According to optB88-vdW, the Cu_V defect in CsCl-type VRu (25% Cu-doped) has an average DOS within approximately ±0.4 eV of the Fermi level of 1.044 states/eV per atom. According to SG4, the Ga_Sn defect in NiAs-type SnCu (on 1 of 16 sublattice sites) has an average DOS within approximately ±0.4 eV of the Fermi level of 0.290 states/eV per atom.